Calculated properties

An O atom (bonded to 2 In and 1 Zn; 3.31 Å from the defect) at an O vacancy (charge 0; the missing O was bonded to 1 Ga and 2 Zn; nearest metals Ga at 1.4 Å, Zn at 1.6 Å, Zn at 2.4 Å, Zn at 3.2 Å and In at 3.5 Å) in low-density a-InGaZnO4 (ρ = 5.24 g/cm³) was studied in HSE06 on r2SCAN geometries (remark: such values missed their lab check; a learned potential made the glass), where its ¹⁷O NMR quadrupolar coupling parameter C_Q equals 5.86 MHz.